Task: estimate the DFT (r2SCAN) result for Mg on Zr's site in monoclinic ZrO2 [P21/c] (net spin 0 μB at charge 0 and 1 μB at charge -1) (remark: one charge is never the lowest (negative U); one vibration describes it poorly; from an extrapolated curve; such barriers missed their lab check, and real ones can be far lower).
Answer: electron capture barrier Eb (classical, CCD, initial charge state q = 0) 0.02 eV and Marcus-theory energy barrier to electron capture, initial charge 0 0.03 eV

Q: What does r2SCAN + transition-state theory give for a V_O filled by one H in amorphous In-Sn-O, In:Sn = 9:1 (site-averaged) (remark: a learned potential made the glass; not checked against measurements; in r2SCAN it would probably ionise first at most sites)?
A: The log10 of the hop rate (s⁻¹) for the lowest-barrier jump of metal-bound H to form a hydroxyl, charge state +1, 100 °C is -2.9, the log10 of the hop rate (s⁻¹) for the lowest-barrier jump of metal-bound H to form a hydroxyl, charge state +1, 250 °C is 1.6 and the log10 of the hop rate (s⁻¹) for the lowest-barrier jump of metal-bound H to form a hydroxyl, charge state +1, 400 °C is 4.2.

Task: estimate the DFT (r2SCAN) result for a Zn atom (bonded to 4 O; 2.45 Å from the defect) at interstitial H (charge +1; as a hydroxyl; nearest metals Zn at 2.4 Å, Zn at 2.5 Å, Zn at 2.7 Å, Zn at 2.8 Å and Ga at 3.1 Å) in In-Ga-Zn oxide (amorphous, 3:1:2 metal atomic ratio) (remark: such values missed their lab check; a learned potential made the glass).
Answer: ⁶⁷Zn quadrupolar coupling constant C_Q 23.8 MHz and ηQ 0.64

Task: estimate the optB86b-vdW on r2SCAN geometries result for W migration by the vacancy mechanism in Ni2Si [Pnma] (on Ni's site, paired with a vacancy of Ni, axes b < a < c, rich limits set by the pure elements or spontaneous vacancies, ignoring other compounds) (remark: the same calculation in r2SCAN missed its lab check; diffusion in real samples may be far faster).
Answer: activation energy of diffusion with equilibrium vacancies, Ni-rich 2.78 eV and activation energy of diffusion with equilibrium vacancies, Si-rich 1.98 eV

Q: What does ωB97M-V//ωB97X-D3(BJ) give for the gas-phase dissociation Zr(OMe)4(PH3)⁺ (in loosely held pieces) → Zr(OMe)3(PH3) + OCH3⁺ (rearranged) (remark: not checked against measurements)?
A: The energy of dissociation at 0 K is 4.33 eV.

Task: estimate the transition-state theory with Eckart tunneling on r2SCAN-D4//ωB97X-D3(BJ) result for the abstraction reaction MoCl₄ + GeH₃ → MoCl₃ + GeH₃Cl in the gas phase (remark: not checked against measurements; overstated, as the saddle lies below the reactants).
Answer: log10 k at 100 °C (high-pressure limit, k in cm³ molecule⁻¹ s⁻¹) -12.6, log10 k at 200 °C (high-pressure limit, k in cm³ molecule⁻¹ s⁻¹) -12.9, log10 k at 300 °C (high-pressure limit, k in cm³ molecule⁻¹ s⁻¹) -13.0 and log10 k at 400 °C (high-pressure limit, k in cm³ molecule⁻¹ s⁻¹) -13.1

Task: estimate the HSE06 ΔSCF result for an O atom (bonded to 2 Si at 1.61 to 1.65 Å with an angle of 148°; 2.2 Å from the defect's centre; 1.1 Å into the amorphous SiO2 from the Si/SiO2 interface at the channel's upper face) at an O vacancy (charge 0; 0.1 Å into the amorphous SiO2 from the Si/SiO2 interface at the channel's upper face) in a stack of HfO₂/SiO₂ on a (001)-oriented silicon substrate (remark: atoms' shifts narrowly missed their lab check; one small model of the interface).
Answer: ΔBE of O 1s (reference: mean line inside the a-SiO₂ on top of the channel, defect absent) -0.59 eV

Task: estimate the DFT (r2SCAN) result for an O atom (bonded to 2 Ga and 1 Zn; 2.70 Å from the defect) at interstitial H (charge -1; as H on metal; nearest metals Zn at 1.7 Å, Ga at 1.7 Å, Ga at 2.8 Å, Ga at 3.0 Å and Ga at 3.4 Å) in amorphous ternary oxide containing gallium and zinc in a mole ratio of 2 to 1 (remark: such values missed their lab check; a learned potential made the glass; usually not the lowest form at this charge).
Answer: C_Q (e²qQ/h) of ¹⁷O 5.15 MHz and ηQ 0.24

Task: estimate the DFT-LDA result for parallel two-layer GaS with the top layer sliding from BccB to CaaC over an AbbA bottom layer (biaxially strained by +2%, stacking written from the bottom layer up, anion sites capitalized) (remark: not checked against measurements).
Answer: 2D elastic stiffness constant C11 of the monolayer 81.5 N/m and 2D elastic stiffness constant C12 of the monolayer 16.5 N/m

Q: What does DFT (r2SCAN) give for a Ga atom (bonded to 5 O at 1.87 to 2.05 Å) (the lower in coupling of 2 such) in amorphous Ga2O3 (defect-free, quenched sample 8) (remark: such values missed their lab check; a learned potential made the glass)?
A: The gallium-71 quadrupolar coupling C_Q is 9.2 MHz and the ηQ is 0.44.

Q: What does r2SCAN on HSE06 geometries give for a Sc substitutional on Si (Sc_Si) in 3C-SiC (3C polytype, charge 0, spin 1/2, about C3v symmetry, nucleus: Si with 4 C at 1.88 Å, 4.53 Å from the atom with the most spin, mean of 3 alike) (remark: the isotropic part lacks core polarization)?
A: The isotropic hyperfine constant a(²⁹Si) is -3.91 MHz and the silicon-29 dipolar hyperfine coupling constant (A∥ − A_iso)/2 is -1.77 MHz.

Task: estimate the HSE06 on r2SCAN geometries result for an O atom (bonded to 2 Ga and 1 Zn at 1.84 to 1.98 Å) in In-Ga-Zn oxide (amorphous, 2:1:3 metal atomic ratio) (melt-quench model no. 3, without defects) (remark: such values missed their lab check; a learned potential made the glass).
Answer: C_Q (e²qQ/h) of ¹⁷O 5.06 MHz

Q: What does DFT (r2SCAN) give for the Y-K pair (Y_Sn–K_Sn) in alpha-SnO [P4/nmm] (q = 0)?
A: The net atomic charge from Bader analysis for one O atom 1.5 Å from the center of the defect is -1.34 e, the net atomic charge from Bader analysis for one O atom 1.6 Å from the center of the defect is -1.34 e, the mean Bader charge on 2 O atoms at 3.1 Å from the defect centre is -1.35 e, the net atomic charge from Bader analysis for one Sn atom 3.1 Å from the center of the defect is 1.31 e, the net atomic charge from Bader analysis for one Sn atom 3.2 Å from the center of the defect is 1.31 e and the mean Bader charge on 2 O atoms at 3.2 Å from the defect centre is -1.31 e.

Q: What does hybrid DFT (HSE06) give for C on N's site next to C on N's site in Si2N2O [Cmc21] (charge -1, spin 1/2, about C1 symmetry, nucleus: C with 3 Si at 1.75 to 1.76 Å, part of the defect, 2.82 Å from the atom with the most spin)?
A: The A_iso(¹³C) is 53.3 MHz, the anisotropic ¹³C HFC A_aniso (A∥ = A_iso + 2A_aniso) is 17.1 MHz, the Voronoi spin population of the atom is 0.189 electrons, the net s-electron spin within the atom's projector augmented-wave sphere is 0.011 electrons and the p-projected spin magnetization within the atom's PAW sphere is 0.098 electrons.

Q: What does PBE0-D3(BJ) on r2SCAN+rVV10 geometries give for the reaction Si-O + H2O → Si-OH + H-O of one molecule with one Si-O bond in amorphous TiSi2O6 (at one 1.61 Å bond picked for a low transition state, with the attacked Si bonded to 4 O, and the leaving O to 1 Si and 2 Ti at angles of 111° and 138° to the bond) (remark: not checked against measurements; a learned potential made the glass; other bonds change too; the search is unsure in glasses with a metal; counted from a lower form of the glass)?
A: The insertion energy of the intact molecule from the gas phase to a site beside the bond in the empty glass is -1.01 eV.

Q: What does LAK on r2SCAN geometries give for an O atom (bonded to 3 Ga; 3.07 Å from the defect) at an O vacancy (charge 0; the missing O was bonded to 2 Ga and 1 Zn; nearest metals Ga at 1.6 Å, Ga at 1.7 Å, Zn at 2.6 Å, Ga at 3.0 Å and Ga at 3.3 Å) in amorphous ternary oxide containing gallium and zinc in a mole ratio of 5 to 1 (remark: such values missed their lab check; a learned potential made the glass)?
A: The C_Q (e²qQ/h) of ¹⁷O is 4.24 MHz.

Task: estimate the DFT (r2SCAN) result for N replacing O near the interface between an Al₂O₃ overlayer and Al₀.₂₅Ga₀.₇₅N(0001) (4.7 Å into the amorphous Al2O3 from interface 1, the Ga face, (0001), of Al0.25Ga0.75N against Al2O3, at a site bonded to 3 Al, Fermi level at the VBM of Al0.25Ga0.75N, against N2 molecules and O2 molecules) (remark: one site in one model; includes a wider rearrangement of the stack; not checked against measurements).
Answer: E^f (q = +2) 4.50 eV and E^f (q = +1) 5.31 eV

Q: What does DFT (PBEsol) give for the band of the C-C stretch of CH2 bonded to C and Si (mixed with the C-C stretch of CH3 bonded to C; rock of CH3 bonded to C; the lower in wavenumber of 2 such; one mode per cell) at the reacting site after the step N-H* + Si(nPr)(OMe)3 → N-Si(nPr)(OMe)2* + MeOH on β-Si3N4(0001) with 6.0 NH2 and 6.0 NH per nm² (1.5 nm² cell) (remark: such values missed their lab check in r2SCAN+rVV10; the product may have lower forms)?
A: The harmonic normal-mode frequency is 886 cm⁻¹.

Q: What does r2SCAN+rVV10 give for an unsupported (010) thin film of polar orthorhombic HfO₂ (space group Pmn21) with a thickness of 6 metal-atom layers (orientation given for a 3.4 × 5.1 × 3.8 Å bulk cell, each surface carrying 2 adsorbed H₂O per 26 Å²) (remark: not checked against measurements)?
A: The average cation Bader charge in cation layer 1 from the surface (averaged over both surfaces) is 2.65 e, the average cation Bader charge in cation layer 2 from the surface (averaged over both surfaces) is 2.66 e and the average cation Bader charge in cation layer 3 from the surface (averaged over both surfaces) is 2.66 e.

Task: estimate the CCSD(T)//ωB97X-D3(BJ) result for the gas-phase ligand-exchange reaction WH₃F₃ + SiH₄ → WH₄F₂ + SiH₃F (remark: not checked against measurements; its basis overbinds saddles with such heavy atoms, so the barrier is probably too low).
Answer: enthalpy of activation at 298 K (singlet pathway, from separated reactants) 34.4 kJ/mol

Task: estimate the PBEsol on HSE06 geometries result for Ca on Y's site next to Si on Y's site in cubic Y2O3 [Ia-3] (charge -1, spin 1/2, on the Y site with 6 O at a mean 2.28 Å and the Y site with 6 O at a mean 2.28 Å, about C1 symmetry) (remark: this charge is never the stable one).
Answer: total spin-up minus spin-down population of the Ca atoms 0.00 electrons, total spin-up minus spin-down population of the O atoms 0.39 electrons, total spin-up minus spin-down population of the Si atoms 0.01 electrons and total spin-up minus spin-down population of the Y atoms 0.60 electrons

Task: estimate the rev-vdW-DF2 result for decomposition of adsorbed CCO to adsorbed CO and adsorbed atomic carbon on the Rh(100) surface.
Answer: breaking C–C bond length in the transition state 1.69 angstrom, modulus of the imaginary harmonic frequency of the transition structure on a rigid slab 421 cm⁻¹, Bader charge on the adsorbate in the transition state (net) -0.62 e and zero-point vibrational energy correction to the forward reaction barrier -0.08 eV

Q: What does r2SCAN-D4/SMD//B3LYP-D4 give for the aqueous cleavage of the Si-Si bond of SiH(SiH3)2-SiH3 (a cluster model of silicon) by OH⁻ (4 further explicit waters, etchant at 1 mol/L, associative path) (remark: this method missed its lab check)?
A: The Gibbs free energy of the reactant complex relative to the separated reactants at 25 °C is 28.7 kJ/mol, the ΔG_TS1 relative to the sum of the isolated reactants (Si–O bond making, T = 25 °C) is 50.3 kJ/mol, the ΔG(INT1, adduct) at 25 °C relative to separated reactants is 42.9 kJ/mol, the free energy of the Si–Si cleavage transition state TS2 at 25 °C relative to the reactants at infinite separation is 65.4 kJ/mol, the relative Gibbs energy ΔG of INT2 (bond cleaved, incoming group bound to the central atom, 25 °C, separated reactants as zero) is 51.8 kJ/mol and the free energy of the H-transfer transition state TS3 relative to the isolated reactants at 25 °C is 44.9 kJ/mol.

Q: What does dielectric-dependent range-separated hybrid r2SCAN give for substitutional defect Lu_Mo in an unsupported 2H-MoS₂ sheet one monolayer thick (remark: such values missed their lab check)?
A: The ε(1+/0) − Ev is 0.26 eV, the Ec − ε(1+/0) is 2.49 eV, the ε(+1/0) − E_vac is -6.40 eV, the ε(0/1−) − Ev is 1.29 eV, the Ec − ε(0/1−) is 1.46 eV and the ε(0/-1) − E_vac is -5.37 eV.